First-principles data

r2SCAN run on amorphous InGaZnO4, O atom (bonded to 1 In, 1 Ga and 1 Zn; 3.79 Å from the defect) at an O vacancy (charge 0; the missing O was bonded to 2 In and 1 Ga; nearest metals Ga at 1.7 Å, In at 1.9 Å, In at 2.7 Å, In at 3.5 Å and In at 3.6 Å) (remark: not checked against measurements; a learned potential made the glass; with the core hole its sign may differ) finished: initial-state O 1s binding-energy shift (relative to its element's mean in the defect-free film) = -0.34 eV, initial-state O 1s binding-energy shift (relative to the same atom without the defect) = 0.15 eV
r2SCAN run on amorphous Ga-Zn oxide (Ga:Zn = 1:5), O atom (bonded to 1 Ga and 2 Zn; 3.02 Å from the defect) at an O vacancy holding one H (charge -1; as H on metal; the missing O was bonded to 4 Zn; nearest metals Zn at 1.4 Å, Zn at 1.6 Å, Zn at 1.8 Å, Zn at 2.2 Å and Zn at 3.6 Å) (remark: not checked against measurements; a learned potential made the glass; metals trap two of the electrons, and in HSE06 such forms are almost never as stable as charge +1; without the cell's charged background, about 0.2 eV higher per unit of positive charge; with the core hole its sign may differ) finished: initial-state O 1s binding-energy shift (relative to its element's mean in the defect-free film) = -0.12 eV, initial-state O 1s binding-energy shift (relative to the same atom without the defect) = -0.01 eV
r2SCAN run on amorphous In-Ga-Zn oxide (In:Ga:Zn = 2:2:1), O atom (bonded to 2 In and 1 Ga; 3.69 Å from the defect) at interstitial H (charge +1; as a hydroxyl; nearest metals Ga at 2.3 Å, Ga at 2.5 Å, Zn at 2.6 Å, In at 2.7 Å and Zn at 3.2 Å) (remark: not checked against measurements; a learned potential made the glass; without the cell's charged background, about 0.2 eV higher per unit of positive charge; with the core hole its sign may differ) finished: initial-state O 1s binding-energy shift (relative to its element's mean in the defect-free film) = -0.07 eV, initial-state O 1s binding-energy shift (relative to the same atom without the defect) = 0.01 eV
r2SCAN run on amorphous In-Ga-Zn oxide (In:Ga:Zn = 4:2:3), O atom (bonded to 2 In and 1 Zn; to 2 In and 2 Zn without the defect; 2.71 Å from the defect) at an O vacancy holding one H (charge +1; as H on metal; the missing O was bonded to 2 In and 2 Zn; nearest metals In at 2.0 Å, Zn at 2.2 Å, In at 2.3 Å, Zn at 2.6 Å and In at 3.4 Å) (remark: not checked against measurements; a learned potential made the glass; without the cell's charged background, about 0.2 eV higher per unit of positive charge; with the core hole its sign may differ) finished: initial-state O 1s binding-energy shift (relative to its element's mean in the defect-free film) = 0.25 eV, initial-state O 1s binding-energy shift (relative to the same atom without the defect) = -0.01 eV
r2SCAN run on a-InGaZnO (In:Ga:Zn = 2:1:2), O atom (neighbours Ga at 1.90 Å (which has 4 O), Zn at 1.97 Å (4 O), Zn at 2.00 Å (4 O), Zn at 2.13 Å (5 O)), defect-free, melt-quenched sample 3 (remark: not checked against measurements; a learned potential made the glass) finished: initial-state O 1s binding-energy shift (relative to its element's mean in the defect-free film) = 0.52 eV
r2SCAN run on a-InGaZnO (In:Ga:Zn = 4:1:1), O atom (bonded to 4 In; 2.44 Å from the defect) at an O vacancy holding two H (charge 0; as two H on metals; the missing O was bonded to 3 In and 1 Ga; nearest metals In at 2.2 Å, In at 2.2 Å, In at 2.2 Å, Ga at 2.3 Å and In at 3.1 Å) (remark: not checked against measurements; a learned potential made the glass; with the core hole its sign may differ) finished: initial-state O 1s binding-energy shift (relative to its element's mean in the defect-free film) = -0.08 eV, initial-state O 1s binding-energy shift (relative to the same atom without the defect) = 0.01 eV
r2SCAN run on amorphous In-Ga oxide (In:Ga = 1:5), O atom (bonded to 3 In; 2.66 Å from the defect) at interstitial H (charge -1; as H on metal; nearest metals Ga at 1.5 Å, Ga at 2.8 Å, Ga at 3.1 Å, Ga at 3.3 Å and In at 3.4 Å) (remark: not checked against measurements; a learned potential made the glass; usually not the lowest form at this charge; without the cell's charged background, about 0.2 eV higher per unit of positive charge; with the core hole its sign may differ) finished: initial-state O 1s binding-energy shift (relative to its element's mean in the defect-free film) = -0.09 eV, initial-state O 1s binding-energy shift (relative to the same atom without the defect) = -0.12 eV
r2SCAN run on a-InGaZnO (In:Ga:Zn = 2:1:1), O atom (bonded to 1 In and 2 Ga; 3.33 Å from the defect) at an O vacancy (charge +2; the missing O was bonded to 2 In and 1 Zn; nearest metals In at 2.5 Å, In at 2.5 Å, Zn at 2.6 Å, Ga at 2.7 Å and Ga at 3.4 Å) (remark: not checked against measurements; a learned potential made the glass; without the cell's charged background, about 0.2 eV higher per unit of positive charge; with the core hole its sign may differ) finished: initial-state O 1s binding-energy shift (relative to its element's mean in the defect-free film) = -0.11 eV, initial-state O 1s binding-energy shift (relative to the same atom without the defect) = -0.16 eV